Formula & Symmetry & Case & Functional & Remark & Result \\
\hline
(110) surface of molybdenum with a 2×1 superstructure of oxygen in threefold hollows at half-monolayer coverage & - & surface Mo atom (bonded to 2 O and 10 Mo, and to N of the adsorbate; 1.0 Å below the adsorbate-free surface's top heavy atom) beside the adsorbed product of the step SiH3(NiPr2) → SiH3* + NiPr2*, 0.89 nm⁻² coverage & PBEsol ΔSCF on r2SCAN+rVV10 geometries & its lab check passed, but had no case like this; the product may have lower forms & BE(Mo 3d5/2) relative to the Fermi edge with single-line experimental calibration 228.30 eV; Mo 3d5/2 chemical shift referenced to the substrate's own Mo 3d5/2 line 0.41 eV \\
wurtzite CdSe & P6$_{3}$mc, No. 186 & Pt$_\text{Cd}$ & r2SCAN+rVV10 with HSE06 band edges & such peaks were too low in GaN & luminescence band maximum for radiative capture of an electron by the defect with charge +1 0.67 eV \\
La on Si's site with added H near the interface of nitrided SiO2 on the polar faces of 4H-SiC & - & 2.9 Å into the 4H-SiC from interface 1, the Si face, (0001), of 4H-SiC against nitrided SiO2 & r2SCAN meta-GGA & one site in one model; not checked against measurements & hydrogen binding energy (> 0 if bound) relative to the interstitial 4.9 Å within 4H-SiC, E$_{F}$ at the VBM of 4H-SiC 1.08 eV; E$_{b}$ (positive = bound) vs. H_i at 4.9 Å depth in 4H-SiC, E$_{F}$ = (E$_{V}$ + E$_{C}$)/2 of 4H-SiC 1.49 eV; binding energy (positive if bound) relative to interstitial H 4.9 Å into the 4H-SiC, Fermi level at the CBM of 4H-SiC -0.22 eV \\
gas-phase dissociative ionization e⁻ + LaCl2(NHtBu) → LaCl2⁺ + NHtBu + 2 e⁻ & - & - & PBE0-D3(BJ)//ωB97X-D3(BJ) & not checked against measurements & thermochemical threshold at 0 K 9.81 eV \\
gallium zinc oxide (amorphous, 1 Ga per 2 Zn) & - & O atom (bonded to 1 Ga and 2 Zn; 3.75 Å from the defect) at an O vacancy (charge +2; the missing O was bonded to 3 Zn; nearest metals Zn at 2.1 Å, Zn at 2.7 Å, Zn at 2.7 Å, Ga at 3.2 Å and Zn at 3.3 Å) & HSE06 on r2SCAN geometries & such values missed their lab check; a learned potential made the glass; includes a lasting rearrangement of the glass & electric quadrupole coupling constant C_Q of the O-17 nucleus 5.00 MHz \\
H$_{2}$(a) → 2 H(a) over Rh(100) & - & - & harmonic transition-state theory on optB88-vdW//rev-vdW-DF2 & the same calculation in rev-vdW-DF2 missed its lab check on barriers; it probably has a faster way to split; no saddle was found on the path & lg(k$_{fwd}$/s⁻¹) at 200 °C 12.6; lg(k$_{fwd}$/s⁻¹) at 300 °C 12.7; lg(k$_{fwd}$/s⁻¹) at 400 °C 12.8; log10 k$_{b}$ (s⁻¹ per site, unit coverages) at 300 °C 7.8; common logarithm of the reaction probability per molecule striking the surface from the gas at 300 °C 0.0 \\
PdSi & Pnma & free-standing 0.93 nm diameter [001] nanowire, 28 atoms per repeat, as Pd14Si14 & r2SCAN meta-GGA & not checked against measurements; partly reconstructed from the ideal cut & per-atom excess energy E$_{exc}$ vs. bulk (0 K) 0.627 eV per atom; effective surface energy γ$_{eff}$ at 0 K (excess energy per nominal area) 1.57 J m⁻² \\
(0001)-oriented β-Si$_{3}$N$_{4}$ with 6.0 NH$_{2}$ and 6.0 NH surface species per nm² & - & band of the antisymmetric N-H stretch of NH2 bonded to Hf (the higher in wavenumber of 2 such; one mode per cell) at the reacting site before the step N-HfCl(NH2)2* + NH3 → N-Hf(NH2)3* + HCl (earlier: HfCl4 binds at N-H and loses Cl as HCl, then NH3 replaces the grafted group's Cl with NH2, releasing HCl (twice)), cell area 1.5 nm² & r2SCAN+rVV10 & not checked against measurements & per-cell infrared absorption intensity for light polarized normal to the surface 0.5 km/mol \\